With DFT-r2SCAN, we obtain for La substituting for Zr (6-fold site) in Zr3AlC2 MAX phase (space group P63/mmc) (1 in 24) a mean density of states in a window of roughly ±0.4 eV centred on EF of 0.275 states/eV per atom.